Simulation summary

When an O vacancy near the interface of amorphous La2O3 on amorphous SiO2 (4.9 Å into the amorphous La2O3 from interface 1, at a site bonded to 4 La) is calculated with HISS (remark: one site in one model; includes a wider rearrangement of the stack; not converged with the cell's size; a lower structure may be missing; the same calculation in HSE06 missed its lab check), the trap energy E_T − E_V for the +2/+1 transition, with respect to the a-La2O3 valence band is 4.21 eV. We ran r2SCAN on V_O near the a-La2O3/a-HfO2 interface (d = 3.2 Å from interface 2 into a-HfO2, local coordination 3 × Hf) (remark: one site in one model; a metastable level in HSE06; not converged with the cell's size; a lower structure may be missing; the same calculation in HSE06 missed its lab check) and found that its trap energy E_T − E_V for the +2/+1 transition, with respect to the a-La2O3 valence band is 2.67 eV.